First-principles data

At the PBEsol level, P randomly substituted for Ti in hexagonal Ti (space group P6_3/mmc, No. 194) (12.0 defects per 100 lattice sites) (remark: the lattice partly rebuilt itself on relaxing; a cell changed shape, which a film might not allow) shows a typical P–P nearest-neighbor distance of 3.41 angstrom, a typical separation of P from its nearest Ti neighbour of 2.48 angstrom and a typical Ti–Ti nearest-neighbor distance of 2.64 angstrom. At the PBEsol level, randomly placed P atoms on Rh sites in Rh (space group Fm-3m) (5.8 per 100 lattice sites) shows a typical P–P nearest-neighbor distance of 3.69 angstrom, a typical separation of P from its nearest Rh neighbour of 2.44 angstrom and a typical Rh–Rh nearest-neighbor distance of 2.63 angstrom. At the PBEsol level, structurally amorphous Ru80P20 (prepared by the melt-quenching technique) (remark: a learned potential made the glass) shows a typical P–P nearest-neighbor distance of 3.24 angstrom, a typical separation between each P atom and its closest Ru atom of 2.28 angstrom and a typical Ru–Ru nearest-neighbor distance of 2.55 angstrom. According to PBEsol, structurally amorphous Ir65P35 (prepared by the melt-quenching technique) (remark: a learned potential made the glass) has a typical P–P nearest-neighbor distance of 3.08 angstrom, a typical separation between each P atom and its closest Ir atom of 2.26 angstrom and a typical Ir–Ir nearest-neighbor distance of 2.66 angstrom. At the PBEsol level, randomly placed P atoms on Mo sites in Mo (space group Im-3m) (6.0 per 100 lattice sites) shows a typical P–P nearest-neighbor distance of 3.40 angstrom, a typical separation of P from its nearest Mo neighbour of 2.59 angstrom and a typical Mo–Mo nearest-neighbor distance of 2.67 angstrom.